Calculated properties

Ca3Zn2Sb4 (space group C2/m) | r2SCAN+rVV10 | closest Zn–Sb contact distance 2.68 Å | closest Ca–Sb contact distance 3.15 Å
Sc12Co6Al (space group Im-3) | DFT-r2SCAN | magnetization M 0.05 μB per atom
Na3V5O14 (space group P31m) | DFT-r2SCAN | DOS effective mass md* of the conduction band 5.2 m0 | conduction band effective density of states Nc at 300 K 3e+20 cm^-3 | energy separation to the next conduction band 0.00 eV | mh* 11 m0 | valence-band density-of-states effective mass 14 m0 | effective density of states in the valence band at 300 K 1.3e+21 cm^-3
CuMnCl6 (space group C2/m) | DFT-HSE06 | theoretical bandgap energy 1.65 eV